Computed values

Task: estimate the PBEsol+DMFT result for BaCoSiO6 (space group P312) (on the lattice of BaIrSiO6).
Answer: calculated band-gap energy 0.98 eV

Task: estimate the DFT-HSE06 result for ZrNbGe2Sb2 (space group P4mm).
Answer: calculated band-gap energy 0.00 eV